r2SCAN predicts that monoclinic Pd8TeSe2 [C2/m] has a lightness (L*) of 77, a CIELAB red-green coordinate a* of 0.00, a b* coordinate in CIELAB colour space of 5 and a chroma in the CIE L*a*b* colour space of 5.

r2SCAN gives Lu4Ir7Ge6 [Im-3m] a 5d-projected local density of states at the Fermi level per eV per lutetium atom of 0.32, a 4f-projected local density of states at the Fermi level per eV per lutetium atom of 0.001, a 5d-projected local density of states at the Fermi level per eV per iridium atom of 0.36, a 4s-projected local density of states at the Fermi level per eV per germanium atom of 0.007 and a 4p-projected local density of states at the Fermi level per eV per germanium atom of 0.11.

r2SCAN predicts that cubic VMnCoSi [F-43m] has a V local moment of 0.59 μB, a Mn local moment of -0.59 μB and a Co local moment of 1.05 μB.

r2SCAN predicts that alpha-CuMoO4 has a number of electrons in occupied 3d states per Cu atom of 9.1, a mean energy of the filled copper 3d states measured from the valence band edge of -2.03 eV, a number of electrons in occupied 4d states per Mo atom of 3.4, a mean energy of the filled molybdenum 4d states measured from the valence band edge of -4.70 eV, a number of electrons in occupied 2p states per O atom of 4.8 and a mean energy of the filled oxygen 2p states measured from the valence band edge of -3.30 eV.

r2SCAN gives Ti2IrPdCu2Al2 [P-4m2] a density of states at the Fermi energy including spin-orbit interaction of 0.55 per eV per atom.

r2SCAN gives monoclinic Ca3Mg2Ga4 [C2/m] a mean Bader effective charge Q_B of Ca of 1.35 e, a mean Bader effective charge Q_B of Mg of 1.31 e and a mean Bader effective charge Q_B of Ga of -1.67 e.

r2SCAN predicts that monoclinic Sr3Ga2 [C2/c] has a number of electrons in occupied 4s states per Ga atom of 1.5, a DOS-weighted average of E − E_F over occupied Ga 4s states of -5.71 eV, a number of electrons in occupied 4p states per Ga atom of 3.1 and a DOS-weighted average of E − E_F over occupied Ga 4p states of -1.17 eV.

r²SCAN+rVV10 gives rhombohedral NaInBr3 [R3] an In–Br nearest-neighbor distance of 2.68 Å and a Na–Br nearest-neighbor distance of 2.90 Å.

HSE06 predicts that GdTlPo2 [R-3m] has a theoretical smallest direct gap of 0.80 eV.

r²SCAN+U gives monoclinic Co3Ti(PO4)4 [Pm] a mean atomic volume of 11 Å^3/atom.

HSE06 predicts that monoclinic CdSbSe2Cl [C2/m] has a theoretical smallest direct gap of 1.85 eV, a theoretical E_g^SOC of 1.78 eV and a theoretical direct gap E_g,dir with spin-orbit coupling included of 1.78 eV.

HSE06 predicts that hexagonal SrCuBi [P63/mmc] has a theoretical E_gap of 0.2 eV.